Simulation summary

r2SCAN predicts that HfIrAl5 (P4/mmm, tetragonal) has a mean atomic volume of 16.8 Å³/atom.